Computed values

Ta2Ni2Sn (Cmmm)
functional: PET-OMat-S (machine-learned potential)
bulk elastic modulus: 167 GPa

hexagonal Mn3Pb (P63/mmc, hexagonal)
functional: GGA-PBEsol
transverse elastic wave velocity in the polycrystal: 2.303 km s⁻¹
θ_D^el: 317.8 K